Relaxed structures from a DFT study of these cases:
- an O vacancy with added 2 H near the interface of monoclinic HfO2(001) on amorphous SiO2
- an O vacancy near the interface of monoclinic HfO2(001) on amorphous SiO2

They can include metastable forms and reference structures, such as a clean host or a free molecule. Learned potentials proposed many of the starting structures, and made any amorphous part.

A periodic cell (H2Hf50O177Si39, charge -2), relaxed in r2SCAN:
268
Lattice="11.4649 0 0 0.1224 11.5557 0 0 0 26.6217" pbc="T T T"
O 0.518 4.064 0.029
O 10.489 1.811 0.082
O 2.861 8.63 0.06
O 7.932 8.825 0.096
O 3.442 11.304 0.052
O 1.149 6.714 0.171
O 6.153 4.159 0.265
O 2.759 2.282 0.471
O 9.641 5.284 0.501
O 0.572 9.298 0.489
O 7.438 0.234 0.611
O 5.434 7.032 0.717
Hf 5.656 11.396 0.723
Hf 3.531 6.778 0.955
Hf 9.983 9.009 0.974
Hf 0.77 2.216 1.211
Hf 7.756 4.473 1.219
Hf 9.107 0.772 1.398
Hf 4.73 3.187 1.375
Hf 2.404 10.086 1.534
Hf 0.127 5.568 1.573
O 1.184 0.3 1.738
O 3.612 4.886 1.714
Hf 6.816 7.965 1.67
O 8.309 2.671 1.774
O 5.894 9.726 1.897
O 10.623 7.34 1.969
O 5.475 1.431 2.328
O 7.74 6.15 2.421
O 10.122 10.674 2.365
O 0.91 3.756 2.518
O 3.288 8.349 2.532
O 10.805 1.732 2.715
O 8.61 8.653 2.711
O 3.884 10.96 2.713
O 6.288 4.001 2.785
O 1.686 6.26 2.78
O 3.553 2.845 3.201
O 10.326 5.105 3.201
O 1.247 9.731 3.243
O 8.136 0.545 3.282
O 5.874 7.558 3.461
Hf 0.329 11.551 3.644
Hf 7.136 2.287 3.686
Hf 2.62 4.604 3.688
Hf 9.49 6.961 3.705
Hf 4.849 9.346 3.753
Hf 3.981 1.033 4.024
Hf 10.859 3.343 4.147
Hf 1.762 7.922 4.117
Hf 8.647 10.284 4.112
Hf 6.314 5.671 4.155
O 1.932 0.787 4.359
O 4.319 5.378 4.437
O 8.856 3.033 4.472
O 11.215 7.543 4.537
O 6.663 9.972 4.489
O 5.858 1.333 4.994
O 10.543 10.55 5.009
O 1.313 3.632 5.069
O 8.225 5.916 5.062
O 3.637 8.23 5.113
O 11.148 1.465 5.31
O 6.607 3.786 5.348
O 4.361 10.727 5.29
O 2.063 6.073 5.383
O 8.944 8.388 5.367
O 3.584 2.033 5.876
O 10.502 4.38 5.93
O 1.348 8.947 5.884
O 5.959 6.592 6.005
O 8.283 11.23 5.962
Hf 1.588 1.721 6.274
Hf 8.478 4.055 6.329
Hf 10.847 8.62 6.348
Hf 3.924 6.365 6.368
Hf 6.294 10.874 6.394
Hf 9.905 0.411 6.71
Hf 5.308 2.746 6.69
Hf 3.121 9.639 6.709
Hf 0.782 5.057 6.78
Hf 7.684 7.35 6.769
O 2.085 11.419 6.971
O 8.963 2.232 7.09
O 4.369 4.542 7.093
O 11.324 6.858 7.22
O 6.202 1.094 7.622
O 10.887 10.278 7.595
O 1.655 3.339 7.673
O 8.582 5.664 7.722
O 3.988 7.945 7.734
O 4.655 10.533 7.84
O 0.094 1.291 7.926
O 7.029 3.651 7.951
O 2.445 5.899 8.014
O 9.341 8.2 8.039
H 6.938 10.337 8.114
O 8.872 0.111 8.541
O 4.296 2.461 8.51
O 1.994 9.297 8.476
O 11.159 4.697 8.587
O 6.673 7.072 8.59
Hf 7.897 1.892 8.893
Hf 5.774 8.913 8.866
Hf 1.089 11.102 8.851
Hf 3.354 4.213 8.961
Hf 10.259 6.522 9.072
Hf 4.753 0.568 9.243
Hf 0.166 2.882 9.347
Hf 7.139 5.245 9.376
Hf 2.534 7.571 9.424
Hf 9.308 9.851 9.394
O 2.697 0.317 9.577
O 9.636 2.441 9.849
O 5.137 4.963 9.784
O 0.568 7.054 9.911
O 7.459 9.227 10.015
O 11.23 10.109 10.149
O 6.626 0.885 10.221
O 2.017 3.194 10.256
O 9.002 5.338 10.318
O 4.435 7.74 10.309
O 5.126 10.349 10.392
O 0.464 0.981 10.536
O 7.324 3.339 10.502
O 2.881 5.584 10.638
O 9.77 7.834 10.781
O 4.327 1.641 11.011
O 2.163 8.77 11.1
O 8.958 10.949 11.142
O 11.25 3.867 11.224
Hf 2.361 1.173 11.491
Hf 9.2 3.638 11.545
O 6.797 6.221 11.48
Hf 4.793 5.998 11.556
Hf 0.194 8.21 11.703
Hf 6.125 2.181 11.761
Hf 4.024 9.405 11.847
Hf 7.066 10.264 11.791
Hf 10.758 11.514 11.799
H 5.859 8.733 11.922
Hf 1.546 4.567 11.966
O 3.053 11.088 12.235
O 5.069 3.949 12.397
Hf 8.491 7.084 12.457
O 1.494 6.775 12.57
O 11.11 9.821 12.662
O 9.656 1.627 12.789
O 2.563 2.906 12.78
O 8.038 8.926 12.792
O 7.195 0.653 12.889
O 7.64 3.067 13.006
O 9.391 4.965 13.043
O 4.011 7.59 12.976
O 0.703 0.629 13.165
O 5.4 10.598 13.152
O 3.3 5.257 13.328
O 10.551 7.076 13.283
O 4.824 1.759 13.535
Si 3.98 3.34 13.475
Si 8.255 1.688 13.609
O 0.497 4.708 13.65
Si 2.741 6.777 13.593
Si 10.631 5.539 13.937
Si 4.971 0.231 14.202
O 1.626 9.787 14.251
O 8.058 6.784 14.428
Si 0.772 11.211 14.437
O 10.71 10.9 14.976
O 3.769 11.402 15.004
O 3.909 3.505 15.057
O 2.334 7.352 15.064
O 8.19 1.683 15.246
O 6.041 0.328 15.413
O 10.423 5.296 15.544
Si 1.696 8.778 15.521
O 9.019 8.944 15.667
O 1.318 0.291 15.812
Si 8.222 7.53 15.82
O 0.174 8.655 16.05
Si 10.382 9.701 16.018
Si 6.884 1.427 16.213
Si 2.842 11.18 16.282
O 6.038 2.806 16.471
Si 4.62 3.608 16.475
O 6.763 7.796 16.453
O 2.623 9.586 16.599
O 4.772 5.192 16.764
O 8.967 6.714 17.045
Si 10.243 5.734 17.08
O 3.553 2.999 17.524
O 10.252 10.354 17.484
O 3.334 0.343 17.588
O 0.114 6.503 17.583
O 7.22 0.798 17.674
O 4.557 7.731 17.683
Si 6.078 8.321 17.793
O 6.342 9.906 17.841
Si 4.191 6.165 17.921
O 2.61 5.989 18.111
O 10.051 4.564 18.237
Si 3.068 1.731 18.377
O 1.496 1.808 18.73
Si 7.047 11.1 18.677
Si 1.188 6.345 18.765
Si 10.078 10.605 19.048
O 6.632 7.725 19.215
O 4.961 5.672 19.257
O 10.767 0.387 19.444
O 8.48 10.714 19.355
O 1.319 7.711 19.601
O 3.972 1.742 19.703
Si 10.724 4.354 19.725
O 0.668 5.162 19.744
O 5.954 11.395 19.834
Si 0.4 1.48 19.88
O 10.753 9.398 19.904
O 11.018 2.824 20.115
Si 6.126 6.444 20.059
O 7.37 5.462 20.315
O 1.835 10.113 20.436
Si 0.729 8.915 20.473
Si 4.832 0.786 20.668
O 9.789 4.895 20.935
O 1.216 0.983 21.211
O 5.853 1.71 21.501
O 5.452 6.823 21.494
O 3.829 11.522 21.54
Si 8.316 5.031 21.553
Si 2.223 11.213 21.579
O 5.212 4.188 21.968
O 0.552 8.466 22.024
O 7.744 3.605 22.141
Si 6.245 3.002 22.368
Si 5.018 5.688 22.567
O 8.271 6.209 22.687
O 1.736 10.576 23.009
O 3.523 5.819 23.095
Si 0.741 9.314 23.392
O 6.057 2.475 23.893
O 5.989 5.804 23.854
O 10.766 9.808 23.906
Si 7.369 6.603 23.999
O 10.104 0.683 24.304
O 1.687 4.658 24.335
O 7.068 8.16 24.257
O 11.218 2.962 24.394
O 8.262 10.383 24.473
O 3.529 1.418 24.56
Si 3.193 5.164 24.556
O 1.316 8.379 24.571
O 10.689 5.48 24.728
Si 9.79 10.744 24.78
Si 4.8 2.421 24.894
O 4.126 3.879 24.901
Si 0.311 4.337 25.048
Si 11.08 1.584 25.185
O 8.133 6.017 25.302
Si 7.249 9.409 25.302
O 1.118 1.026 25.607
O 3.426 6.212 25.697
O 5.923 10.197 25.721
Si 9.682 6.208 25.762
Si 2.746 1.071 25.947
O 10.13 7.72 25.967
Si 1.36 8.2 26.177
O 5.209 1.824 26.357
O 9.965 10.742 26.39

A periodic cell (H2Hf50O177Si39, charge -3, net moment 1 μB), relaxed in r2SCAN:
268
Lattice="11.4649 0 0 0.1224 11.5557 0 0 0 26.6217" pbc="T T T"
O 10.528 1.796 0.109
O 0.517 4.13 0.082
O 2.856 8.65 0.069
O 7.923 8.822 0.101
O 3.46 11.307 0.065
O 1.169 6.735 0.182
O 6.124 4.194 0.281
O 2.73 2.272 0.415
O 9.605 5.298 0.526
O 0.557 9.308 0.503
O 7.427 0.258 0.594
Hf 5.662 11.412 0.73
O 5.399 7.045 0.772
Hf 3.485 6.788 0.986
Hf 9.973 9.017 0.99
Hf 7.729 4.485 1.242
Hf 0.812 2.239 1.316
Hf 9.127 0.784 1.392
Hf 4.717 3.196 1.381
Hf 2.403 10.103 1.548
Hf 0.103 5.583 1.591
O 1.165 0.276 1.74
O 3.596 4.888 1.724
Hf 6.802 7.975 1.689
O 8.25 2.675 1.773
O 5.894 9.742 1.909
O 10.61 7.362 1.989
O 5.46 1.453 2.342
O 7.725 6.165 2.445
O 10.108 10.669 2.372
O 3.304 8.375 2.549
O 0.89 3.866 2.571
O 10.629 1.738 2.705
O 8.595 8.66 2.734
O 3.884 10.983 2.715
O 6.268 4.015 2.809
O 1.716 6.313 2.77
O 3.5 2.847 3.191
O 10.303 5.124 3.228
O 8.093 0.534 3.259
O 1.247 9.744 3.256
O 5.878 7.578 3.496
Hf 0.219 0.064 3.615
Hf 7.143 2.287 3.683
Hf 2.607 4.629 3.693
Hf 9.482 6.969 3.724
Hf 4.848 9.367 3.763
Hf 3.968 1.048 4.027
Hf 10.875 3.324 4.131
Hf 1.771 7.957 4.116
Hf 8.664 10.31 4.112
Hf 6.326 5.69 4.181
O 1.962 0.749 4.424
O 8.85 3.022 4.491
O 4.327 5.379 4.466
O 11.224 7.554 4.546
O 6.662 10.004 4.487
O 5.854 1.327 5.022
O 10.554 10.574 5.016
O 1.333 3.626 5.098
O 8.241 5.887 5.069
O 3.646 8.235 5.135
O 11.163 1.485 5.32
O 4.318 10.767 5.276
O 6.601 3.782 5.374
O 2.065 6.072 5.39
O 8.953 8.387 5.411
O 3.591 2.059 5.895
O 10.514 4.369 5.942
O 1.363 8.968 5.897
O 8.286 11.334 5.915
O 5.98 6.596 6.044
Hf 1.6 1.724 6.278
Hf 8.489 4.057 6.324
Hf 10.872 8.611 6.341
Hf 6.254 10.946 6.327
Hf 3.938 6.363 6.367
H 5.83 9.072 6.64
Hf 9.906 0.419 6.686
Hf 5.319 2.747 6.707
Hf 3.141 9.663 6.718
Hf 0.791 5.048 6.767
Hf 7.741 7.316 6.862
O 2.068 11.425 7.009
O 8.991 2.253 7.127
O 4.381 4.542 7.137
O 11.345 6.837 7.217
O 10.863 10.276 7.609
O 6.227 1.115 7.663
O 1.668 3.343 7.709
O 8.628 5.619 7.784
O 3.987 7.947 7.759
O 0.099 1.298 7.949
O 4.556 10.668 7.896
O 7.021 3.65 7.977
O 2.456 5.914 8.022
H 6.933 10.328 7.962
O 9.419 8.144 8.069
O 8.861 0.112 8.531
O 4.268 2.433 8.539
O 1.976 9.287 8.467
O 11.183 4.693 8.621
O 6.609 6.97 8.634
Hf 5.854 8.919 8.611
Hf 7.911 1.889 8.883
Hf 1.086 11.09 8.852
Hf 3.333 4.205 8.96
Hf 10.285 6.5 9.081
Hf 4.729 0.584 9.274
Hf 9.315 9.831 9.32
Hf 0.177 2.879 9.361
Hf 7.125 5.217 9.409
Hf 2.557 7.579 9.416
O 2.694 0.258 9.674
O 9.652 2.45 9.881
O 5.111 4.873 9.869
O 0.568 7.11 9.91
O 7.46 9.308 9.908
O 6.627 0.849 10.245
O 11.218 10.109 10.171
O 2.032 3.161 10.305
O 8.985 5.378 10.415
O 4.407 7.717 10.432
O 0.458 0.983 10.54
O 7.343 3.301 10.53
O 5.209 10.282 10.471
O 2.826 5.582 10.61
O 9.729 7.869 10.78
O 4.33 1.62 11.084
O 2.112 8.904 11.058
O 8.956 10.973 11.123
O 11.276 3.882 11.269
Hf 2.326 1.194 11.509
O 6.741 6.16 11.532
Hf 9.23 3.647 11.572
Hf 4.729 5.977 11.562
Hf 7.076 10.402 11.608
Hf 0.14 8.276 11.675
Hf 6.15 2.191 11.769
Hf 3.885 9.478 11.805
Hf 10.741 11.536 11.789
Hf 1.588 4.593 12.005
Hf 8.447 7.048 12.378
O 3.054 11.145 12.366
O 5.035 3.83 12.501
O 1.488 6.922 12.539
O 7.649 8.8 12.546
O 11.036 9.861 12.705
O 9.655 1.631 12.812
O 2.547 2.891 12.842
O 7.202 0.666 12.889
O 7.635 3.076 13.041
O 4.001 7.827 13.047
O 0.695 0.661 13.136
O 9.41 4.934 13.103
O 5.471 10.466 13.084
O 3.334 5.454 13.231
O 10.519 7.1 13.225
Si 4.014 3.071 13.515
O 4.767 1.562 13.636
Si 8.255 1.698 13.627
Si 2.737 6.931 13.559
O 0.544 4.821 13.67
Si 10.638 5.6 13.936
Si 5.025 0.006 14.22
O 1.588 9.806 14.267
O 8.1 6.862 14.395
Si 0.815 11.27 14.426
O 3.877 3.53 15.025
O 2.277 7.379 15.066
O 3.934 10.987 15.092
O 10.778 11.021 15.053
O 8.189 1.671 15.264
O 6.127 0.204 15.39
Si 1.586 8.772 15.521
O 10.449 5.378 15.552
O 8.931 9.113 15.572
O 1.511 0.39 15.693
Si 8.233 7.64 15.765
O 11.499 8.625 15.946
Si 10.336 9.769 15.985
Si 6.876 1.362 16.203
Si 2.881 11.089 16.284
O 5.972 2.711 16.423
O 6.772 7.82 16.428
Si 4.584 3.565 16.451
O 2.409 9.573 16.688
O 4.772 5.137 16.776
O 9.049 6.904 17.001
Si 10.274 5.859 17.071
O 3.5 2.951 17.477
O 10.234 10.332 17.489
O 3.386 0.291 17.564
O 0.166 6.578 17.593
O 7.204 0.775 17.684
O 4.566 7.698 17.655
Si 6.078 8.307 17.777
Si 4.205 6.132 17.92
O 6.306 9.897 17.856
O 2.629 5.967 18.141
O 10.028 4.695 18.229
Si 3.059 1.674 18.343
O 1.484 1.705 18.682
Si 7.025 11.08 18.693
Si 1.216 6.371 18.788
Si 10.06 10.582 19.055
O 6.639 7.71 19.194
O 4.987 5.653 19.252
O 8.46 10.678 19.36
O 10.725 0.376 19.456
O 1.367 7.727 19.636
O 3.966 1.734 19.665
Si 10.711 4.394 19.698
O 0.658 5.192 19.748
Si 0.377 1.471 19.845
O 10.755 9.377 19.895
O 5.944 11.39 19.853
O 11.014 2.841 19.989
Si 6.136 6.44 20.061
O 7.387 5.471 20.32
O 1.815 10.152 20.431
Si 0.738 8.93 20.488
Si 4.818 0.802 20.665
O 9.79 4.87 20.943
O 1.186 1.019 21.195
O 3.68 0.004 21.537
O 5.837 1.742 21.477
O 5.448 6.833 21.481
Si 8.319 5.033 21.569
Si 2.196 11.251 21.581
O 5.204 4.21 21.961
O 0.553 8.493 22.036
O 7.732 3.612 22.148
Si 6.226 3.018 22.374
Si 5.011 5.707 22.57
O 8.279 6.219 22.689
O 1.718 10.607 23.001
O 3.521 5.849 23.102
Si 0.726 9.348 23.408
O 5.996 5.819 23.841
O 6.034 2.478 23.886
O 10.745 9.841 23.895
Si 7.373 6.62 24.004
O 10.093 0.719 24.336
O 7.072 8.177 24.25
O 11.32 2.939 24.45
O 1.671 4.739 24.364
O 8.252 10.4 24.477
O 3.537 1.399 24.555
Si 3.191 5.193 24.572
O 1.307 8.418 24.583
O 10.652 5.439 24.745
Si 9.777 10.777 24.789
Si 4.779 2.423 24.901
O 4.104 3.881 24.866
Si 0.322 4.346 25.101
Si 11.134 1.555 25.231
O 8.122 6.027 25.304
Si 7.245 9.422 25.313
O 1.131 0.847 25.507
O 3.466 6.226 25.713
O 5.913 10.197 25.723
Si 9.67 6.203 25.779
Si 2.716 1.034 25.925
O 10.132 7.712 25.974
Si 1.353 8.223 26.193
O 5.212 1.852 26.361
O 9.953 10.742 26.394

A periodic cell (H2Hf50O177Si39, charge -4), relaxed in r2SCAN:
268
Lattice="11.4649 0 0 0.1224 11.5557 0 0 0 26.6217" pbc="T T T"
O 0.546 4.079 0.04
O 10.563 1.816 0.073
O 2.908 8.636 0.079
O 7.962 8.844 0.075
O 3.508 11.323 0.064
O 1.177 6.729 0.168
O 6.221 4.184 0.27
O 2.792 2.303 0.441
O 7.494 0.285 0.513
O 9.682 5.315 0.483
O 0.618 9.324 0.492
O 5.459 7.061 0.745
Hf 5.725 11.429 0.707
Hf 3.565 6.792 1.023
Hf 10.026 9.026 0.986
Hf 0.824 2.24 1.234
Hf 7.815 4.504 1.244
Hf 9.146 0.8 1.368
Hf 4.812 3.201 1.392
Hf 0.18 5.588 1.59
Hf 2.469 10.102 1.564
O 1.254 0.326 1.738
O 3.694 4.889 1.736
Hf 6.85 8.007 1.684
O 8.397 2.705 1.763
O 5.912 9.769 1.874
O 10.684 7.366 1.967
O 5.513 1.426 2.291
O 10.175 10.708 2.334
O 7.784 6.203 2.385
O 0.982 3.777 2.523
O 3.347 8.369 2.557
O 10.862 1.753 2.714
O 8.659 8.692 2.684
O 6.365 4.001 2.802
O 1.778 6.275 2.764
O 3.903 10.968 2.772
O 8.148 0.558 3.17
O 3.603 2.851 3.198
O 10.381 5.109 3.171
O 1.283 9.744 3.234
O 5.946 7.607 3.484
Hf 0.256 0.016 3.643
Hf 7.22 2.303 3.721
Hf 2.694 4.616 3.71
Hf 9.54 6.983 3.723
Hf 4.915 9.381 3.807
Hf 4.03 1.05 4.051
Hf 1.83 7.943 4.14
Hf 8.693 10.348 4.098
Hf 10.905 3.374 4.162
Hf 6.404 5.715 4.197
O 1.973 0.797 4.382
O 6.709 10.093 4.415
O 8.924 3.011 4.511
O 4.387 5.392 4.457
O 11.318 7.511 4.545
O 8.327 5.818 4.932
O 5.862 1.441 4.97
O 10.573 10.588 4.966
O 1.365 3.661 5.071
O 3.695 8.246 5.142
O 11.201 1.504 5.305
O 9.076 8.347 5.297
O 4.435 10.762 5.348
O 6.66 3.827 5.382
O 2.14 6.096 5.398
O 8.193 0.05 5.762
O 3.611 2.074 5.888
O 10.561 4.449 5.914
O 1.418 8.997 5.881
O 6.045 6.648 6.015
Hf 1.63 1.743 6.286
Hf 8.518 4.193 6.349
Hf 10.907 8.643 6.336
Hf 4.023 6.393 6.378
Hf 6.429 10.767 6.45
H 7.82 9.601 6.516
Hf 9.904 0.509 6.672
Hf 5.361 2.75 6.689
Hf 3.202 9.671 6.738
Hf 0.829 5.108 6.779
Hf 7.564 7.848 6.921
O 2.163 11.455 7.002
O 4.395 4.558 7.105
O 9.074 2.385 7.195
O 11.393 6.91 7.262
O 10.923 10.368 7.476
O 6.241 1.089 7.649
O 1.674 3.38 7.675
O 8.597 5.729 7.748
O 3.96 7.953 7.796
O 0.126 1.336 7.91
O 4.749 10.56 7.938
O 7.017 3.687 7.954
O 2.457 5.917 8.047
O 9.418 8.235 8.115
O 8.807 0.165 8.472
O 4.302 2.478 8.52
O 1.977 9.314 8.488
O 11.165 4.736 8.585
O 6.633 7.13 8.666
Hf 1.044 11.111 8.82
Hf 7.885 1.952 8.882
Hf 3.359 4.237 8.96
Hf 5.67 8.921 8.971
Hf 10.247 6.548 9.079
Hf 4.726 0.613 9.277
Hf 0.152 2.914 9.321
Hf 7.163 5.289 9.318
Hf 9.048 9.907 9.338
Hf 2.488 7.588 9.439
O 2.677 0.297 9.622
O 5.147 5.016 9.776
O 9.637 2.352 9.97
O 0.542 7.098 9.988
O 11.063 10.24 10.053
O 6.588 0.95 10.227
O 1.99 3.212 10.246
O 7.346 9.226 10.182
O 8.993 5.338 10.299
O 4.371 7.757 10.381
O 0.47 1.05 10.471
O 7.321 3.388 10.501
O 5.071 10.386 10.497
O 2.875 5.573 10.65
O 9.768 7.79 10.93
O 4.283 1.663 11.053
O 2.108 8.81 11.13
O 8.828 10.997 11.148
O 11.219 3.9 11.213
Hf 2.312 1.159 11.508
Hf 4.812 6.025 11.537
O 6.807 6.281 11.546
Hf 10.515 0.139 11.604
Hf 9.169 3.686 11.55
Hf 6.092 2.236 11.752
Hf 0.193 8.213 11.785
Hf 1.517 4.555 11.938
Hf 3.961 9.424 11.919
Hf 7.014 10.273 11.925
H 5.79 8.748 12.054
O 2.998 11.099 12.318
O 5.045 4.002 12.364
O 1.481 6.727 12.55
Hf 8.469 7.127 12.522
O 11.105 10.003 12.6
O 9.593 1.694 12.812
O 2.536 2.904 12.784
O 7.135 0.707 12.929
O 8.012 8.966 12.939
O 0.556 0.549 13.048
O 7.599 3.139 13.025
O 9.405 5.055 13.035
O 3.962 7.565 13.023
O 3.266 5.199 13.332
O 5.32 10.634 13.261
O 10.587 7.152 13.434
O 4.854 1.866 13.534
Si 3.941 3.432 13.458
Si 8.192 1.752 13.627
Si 2.711 6.71 13.596
O 0.481 4.707 13.657
Si 10.646 5.574 13.968
O 1.453 9.372 13.993
Si 0.454 10.787 14.018
Si 4.894 0.348 14.209
O 8.025 6.749 14.496
O 3.483 0.218 14.94
O 10.475 10.531 14.856
O 3.923 3.564 15.053
O 2.293 7.161 15.103
O 8.103 1.728 15.271
Si 1.706 8.646 15.429
O 5.929 0.362 15.466
O 1.155 11.422 15.474
O 10.44 5.287 15.578
Si 8.142 7.34 15.955
Si 2.623 11.162 16.028
O 9.086 8.652 16.086
Si 10.41 9.553 16.12
Si 6.813 1.442 16.244
O 0.289 8.617 16.2
O 2.797 9.543 16.235
Si 4.539 3.587 16.507
O 6.672 7.72 16.504
O 5.967 2.805 16.572
O 4.689 5.153 16.889
Si 10.13 5.572 17.126
O 8.7 6.31 17.122
O 2.867 0.281 17.454
O 3.41 2.923 17.458
O 10.364 10.412 17.496
O 7.189 0.776 17.685
O 11.319 6.506 17.733
O 4.43 7.736 17.678
Si 5.955 8.32 17.789
O 6.251 9.904 17.808
O 2.449 5.997 18.043
Si 4.043 6.179 17.954
O 10.087 4.33 18.222
Si 2.876 1.654 18.281
Si 7.02 11.055 18.653
O 1.362 1.89 18.794
Si 1.056 6.325 18.784
Si 10.073 10.588 19.051
O 6.485 7.772 19.238
O 8.46 10.625 19.286
O 4.745 5.771 19.359
O 10.688 0.385 19.543
O 3.892 1.528 19.518
O 1.268 7.674 19.628
Si 10.687 4.282 19.751
O 0.623 5.106 19.766
O 10.732 9.382 19.925
O 5.987 11.344 19.87
Si 0.332 1.471 19.97
Si 5.99 6.494 20.089
O 10.955 2.798 20.307
O 7.235 5.492 20.272
O 1.82 10.085 20.438
Si 0.705 8.894 20.496
Si 4.789 0.747 20.591
O 9.685 4.937 20.84
O 1.209 0.947 21.244
O 5.723 1.812 21.354
Si 8.222 5.059 21.481
O 3.827 11.5 21.524
O 5.418 6.892 21.556
Si 2.227 11.179 21.584
O 7.672 3.618 22.048
O 5.154 4.258 21.98
O 0.556 8.444 22.044
Si 6.167 3.033 22.297
Si 4.998 5.746 22.623
O 8.224 6.225 22.62
O 1.776 10.538 23.013
O 3.515 5.9 23.161
Si 0.766 9.293 23.413
O 6.032 2.439 23.798
O 6.005 5.827 23.88
O 10.795 9.811 23.895
Si 7.391 6.628 23.98
O 7.098 8.185 24.229
O 10.152 0.69 24.292
O 11.264 2.964 24.399
O 1.723 4.646 24.351
O 8.302 10.395 24.446
O 3.555 1.417 24.55
Si 3.213 5.176 24.601
O 1.356 8.376 24.587
O 10.738 5.494 24.717
O 4.175 3.893 24.848
Si 9.825 10.754 24.774
Si 4.821 2.424 24.867
Si 0.341 4.341 25.063
Si 11.141 1.576 25.182
O 8.198 6.04 25.244
Si 7.283 9.431 25.289
O 1.169 0.986 25.564
O 5.956 10.223 25.681
O 3.456 6.184 25.766
Si 9.732 6.237 25.75
Si 2.783 1.072 25.949
O 10.17 7.75 25.95
Si 1.406 8.217 26.202
O 5.26 1.862 26.324
O 10.009 10.749 26.373
